Computed values

* Y2NiPtSb2 (space group P-4m2): r²SCAN+rVV10 shear modulus (VRH average) 57.64 GPa, Young's modulus E in the Hill approximation 146.2 GPa, alloy formation enthalpy from the F-43m parent compounds YNiSb and YPtSb 12.71 meV atom⁻¹, Voigt-Reuss-Hill Poisson ratio ν_VRH 0.269, aggregate compressional wave velocity V_P 4.661 km s⁻¹, transverse wave speed c_T in a polycrystalline solid 2.621 km s⁻¹
* ordered LiAl0.5Ga0.5Te2 (space group I-4): PET-OMat-S (machine-learned potential) shear modulus (VRH average) 13.88 GPa, Young's modulus E in the Hill approximation 35.59 GPa, ω_max(Γ) of the simulation cell 315.6 cm-1, alloy formation enthalpy from the I-42d parent compounds LiGaTe2 and LiAlTe2 0.188 meV atom⁻¹, Voigt-Reuss-Hill Poisson ratio ν_VRH 0.282, aggregate compressional wave velocity V_P 3.302 km s⁻¹
* Fe2GeSi (space group Pmn21): MACE-MPA-0 (machine-learned potential) shear modulus (VRH average) 90.41 GPa, Young's modulus E in the Hill approximation 222.4 GPa
* In3AlO6 (space group R3): MACE-MPA-0 (machine-learned potential) shear modulus (VRH average) 75.54 GPa, Young's modulus E in the Hill approximation 196.6 GPa, C11 295.7 GPa, C12 138.8 GPa, C13 100.5 GPa, C33 234.3 GPa
* ordered Ga0.8Al0.2P (space group I-4): PET-OMAD-S (machine-learned potential) shear modulus (VRH average) 44.39 GPa, Young's modulus E in the Hill approximation 112.2 GPa, C11 129.0 GPa, C12 49.25 GPa, C13 59.30 GPa, C33 119.3 GPa
* Zr3CN2 (space group Immm): PET-OMat-S (machine-learned potential) shear modulus (VRH average) 149.0 GPa, Young's modulus E in the Hill approximation 368.5 GPa
* Ni3CoSi2 (space group P2_1/m): MACE-MPA-0 (machine-learned potential) shear modulus (VRH average) 79.26 GPa, Young's modulus E in the Hill approximation 209.2 GPa
* Al4As3P (space group P-43m): DFT (LDA) shear modulus (VRH average) 42.96 GPa, Young's modulus E in the Hill approximation 108.9 GPa, ω_max(Γ) of the simulation cell 406.0 cm-1, alloy formation enthalpy from the F-43m parent compounds AlAs and AlP 4.043 meV atom⁻¹, Voigt-Reuss-Hill Poisson ratio ν_VRH 0.268, Vickers hardness (empirical model) 6.487 GPa
* Sn2Ni3Sb2 (space group C2/m): SevenNet-0 (machine-learned potential) shear modulus (VRH average) 13.37 GPa, Young's modulus E in the Hill approximation 37.82 GPa
* ScCdZnCuS4 (space group I-4): PET-OMat-S+D3(BJ) (machine-learned potential) shear modulus (VRH average) 16.25 GPa, Young's modulus E in the Hill approximation 45.36 GPa, ω_max(Γ) of the simulation cell 355.9 cm-1, alloy formation enthalpy from the I-42m parent compounds CuZn2ScS4 and CuCd2ScS4 0.589 meV atom⁻¹, Voigt-Reuss-Hill Poisson ratio ν_VRH 0.396, aggregate compressional wave velocity V_P 4.823 km s⁻¹
* ordered CdSe0.1S0.1Te0.8 (space group Pm): Stillinger-Weber (force field) shear modulus (VRH average) 21.97 GPa, Young's modulus E in the Hill approximation 56.73 GPa, ω_max(Γ) of the simulation cell 327.8 cm-1, alloy formation enthalpy from the R3m parent compounds Cd5STe4 and Cd5SeTe4 -0.403 meV atom⁻¹, Voigt-Reuss-Hill Poisson ratio ν_VRH 0.291, aggregate compressional wave velocity V_P 3.587 km s⁻¹
* ordered Mg0.2Zn0.8S (space group R3m): PET-OMat-S (machine-learned potential) shear modulus (VRH average) 29.59 GPa, Young's modulus E in the Hill approximation 77.20 GPa, C11 113.9 GPa, C12 45.05 GPa, C13 37.73 GPa, C33 123.3 GPa
* ordered In0.75Al0.25Sb0.75P0.25 (space group Pmm2): MACE-MPA-0 (machine-learned potential) shear modulus (VRH average) 20.38 GPa, Young's modulus E in the Hill approximation 53.38 GPa, ω_max(Γ) of the simulation cell 326.8 cm-1, alloy formation enthalpy from the Pmm2 parent compounds In3AlP4 and In3AlSb4 25.83 meV atom⁻¹
* SnZnNa2O4 (space group C2/m): DFT-PBEsol shear modulus (VRH average) 59.56 GPa, Young's modulus E in the Hill approximation 151.1 GPa, Voigt-Reuss-Hill Poisson ratio ν_VRH 0.269, aggregate compressional wave velocity V_P 5.939 km s⁻¹, transverse wave speed c_T in a polycrystalline solid 3.340 km s⁻¹
* ZnSnO3 (zinc metastannate) (space group C2/m): MACE-MPA-0 (machine-learned potential) shear modulus (VRH average) 46.14 GPa, Young's modulus E in the Hill approximation 122.8 GPa
* ordered ZnSe0.5Te0.5 (space group P3m1): Stillinger-Weber (force field) shear modulus (VRH average) 32.72 GPa, Young's modulus E in the Hill approximation 86.13 GPa, C11 132.3 GPa, C12 63.27 GPa, C13 49.14 GPa, C33 118.8 GPa
* Al2RuNb (space group I-4m2): PET-OMAD-S (machine-learned potential) shear modulus (VRH average) 54.90 GPa, Young's modulus E in the Hill approximation 148.5 GPa, C11 233.6 GPa, C12 124.2 GPa, C13 139.0 GPa, C33 235.5 GPa
* HfTi2VO8 (space group Cm): PET-OMat-S+D3(BJ) (machine-learned potential) shear modulus (VRH average) 53.66 GPa, Young's modulus E in the Hill approximation 144.6 GPa, ω_max(Γ) of the simulation cell 854.3 cm-1, alloy formation enthalpy from the Cm parent compounds Ti3VO8 and Hf3VO8 15.61 meV atom⁻¹, Voigt-Reuss-Hill Poisson ratio ν_VRH 0.347, aggregate compressional wave velocity V_P 6.818 km s⁻¹
* Al5GaSb2As4 (space group Pmm2): PET-MAD-S 1.6 (machine-learned potential) shear modulus (VRH average) 35.17 GPa, Young's modulus E in the Hill approximation 88.39 GPa, ω_max(Γ) of the simulation cell 375.2 cm-1, alloy formation enthalpy from the Pmm2 parent compounds GaAl5As6 and GaAl5Sb6 18.80 meV atom⁻¹, Voigt-Reuss-Hill Poisson ratio ν_VRH 0.257, Vickers hardness (empirical model) 5.310 GPa
* NbZrTiHfO8 (space group P2): SevenNet-l3i5 (machine-learned potential) shear modulus (VRH average) 32.39 GPa, Young's modulus E in the Hill approximation 91.25 GPa, ω_max(Γ) of the simulation cell 682.7 cm-1, alloy formation enthalpy from the C222 parent compounds Hf2ZrNbO8 and Ti2ZrNbO8 2.037 meV atom⁻¹, Voigt-Reuss-Hill Poisson ratio ν_VRH 0.409, aggregate compressional wave velocity V_P 6.194 km s⁻¹
* Ti2GeO6 (space group C222): rigid-ion Morse (force field) shear modulus (VRH average) 18.57 GPa, Young's modulus E in the Hill approximation 52.40 GPa, ω_max(Γ) of the simulation cell 1006 cm-1, Voigt-Reuss-Hill Poisson ratio ν_VRH 0.411, aggregate compressional wave velocity V_P 6.814 km s⁻¹, transverse wave speed c_T in a polycrystalline solid 2.652 km s⁻¹
* ordered Na0.5Li0.5Cl (space group P4/mmm): PET-OMat-S (machine-learned potential) shear modulus (VRH average) 16.76 GPa, Young's modulus E in the Hill approximation 41.76 GPa, alloy formation enthalpy from the Fm-3m parent compounds LiCl and NaCl 37.56 meV atom⁻¹, Voigt-Reuss-Hill Poisson ratio ν_VRH 0.245, aggregate compressional wave velocity V_P 4.921 km s⁻¹, transverse wave speed c_T in a polycrystalline solid 2.858 km s⁻¹
* Cd2SSe (space group P-4m2): DFT-PBEsol shear modulus (VRH average) 16.39 GPa, Young's modulus E in the Hill approximation 44.86 GPa, C11 84.42 GPa, C12 35.79 GPa, C13 50.63 GPa, C33 69.07 GPa
* NbTa6SbN8O8 (space group P1): SevenNet-l3i5+D3(BJ) (machine-learned potential) shear modulus (VRH average) 62.03 GPa, Young's modulus E in the Hill approximation 169.0 GPa, ω_max(Γ) of the simulation cell 911.9 cm-1, alloy formation enthalpy from the Cm parent compounds Ta3NbN4O4 and Ta3SbN4O4 -1.322 meV atom⁻¹, Voigt-Reuss-Hill Poisson ratio ν_VRH 0.362, aggregate compressional wave velocity V_P 6.072 km s⁻¹
* ScAlO3 (scandium aluminate) (space group R3c): rigid-ion Morse (force field) shear modulus (VRH average) 106.2 GPa, Young's modulus E in the Hill approximation 272.9 GPa, C11 408.2 GPa, C12 170.7 GPa, C13 119.5 GPa, C33 302.5 GPa; vs experiment: ScAlO3 (perovskite, Pnma): shear modulus = 140 GPa (isotropic aggregate)
* Li2ZnCdP2 (space group P-4m2): WC shear modulus (VRH average) 44.86 GPa, Young's modulus E in the Hill approximation 109.1 GPa, C11 122.3 GPa, C12 29.19 GPa
* MgY2Se4 spinel: PET-OMAD-S (machine-learned potential) shear modulus (VRH average) 18.70 GPa, Young's modulus E in the Hill approximation 50.19 GPa, C11 68.46 GPa, C12 45.22 GPa, C44 25.73 GPa, Voigt-Reuss-Hill Poisson ratio ν_VRH 0.342
* SnSi5C6 (space group P3m1): PET-MAD-S 1.6 (machine-learned potential) shear modulus (VRH average) 151.2 GPa, Young's modulus E in the Hill approximation 360.3 GPa, C11 426.2 GPa, C12 92.06 GPa, C13 58.10 GPa, C33 482.5 GPa
* PdTiSi2 (space group Pmn2_1): MACE-MPA-0 (machine-learned potential) shear modulus (VRH average) 29.83 GPa, Young's modulus E in the Hill approximation 83.58 GPa
* AlInP2 (space group P-4m2): DFT (LDA) shear modulus (VRH average) 39.49 GPa, Young's modulus E in the Hill approximation 101.8 GPa, alloy formation enthalpy from the F-43m parent compounds AlP and InP 9.368 meV atom⁻¹, Voigt-Reuss-Hill Poisson ratio ν_VRH 0.288, aggregate compressional wave velocity V_P 5.920 km s⁻¹, transverse wave speed c_T in a polycrystalline solid 3.228 km s⁻¹
* ordered Sn0.5Si0.25Ge0.25O2 (space group Pmmm): DFT-r2SCAN shear modulus (VRH average) 117.7 GPa, Young's modulus E in the Hill approximation 303.5 GPa, Voigt-Reuss-Hill Poisson ratio ν_VRH 0.289, aggregate compressional wave velocity V_P 8.003 km s⁻¹, transverse wave speed c_T in a polycrystalline solid 4.362 km s⁻¹, θ_D^el 663.1 K
* galena (lead sulfide): DFT-r2SCAN shear modulus (VRH average) 32.86 GPa, Young's modulus E in the Hill approximation 83.39 GPa, C11 143.3 GPa, C12 18.57 GPa, C44 20.76 GPa, Voigt-Reuss-Hill Poisson ratio ν_VRH 0.269; vs experiment: shear modulus = 32.6 GPa (galena), Young's modulus = 83.3 GPa (galena, isotropic mean value for mineral), C11 = 127 GPa (galena, single crystal, 298 K), C12 = 29.8 GPa (300 K), C44 = 24.8 GPa (galena, single crystal, 298 K), Poisson's ratio = 0.27 (polycrystal, PECS sintered)